Computed values

harmonic transition-state theory on rev-vdW-DF2 predicts that the reaction AlI3* → AlI2* + I* on Al-terminated θ-CuAl2(001) precovered with 15.7 Al per nm² (1.46 nm² cell) (remark: this method missed its lab check on clean surfaces' barriers; may be too fast, as any rise to the separated fragments isn't counted) has a log10 of the probability of reaction per surface impingement from the gas at 300 °C of 0.0.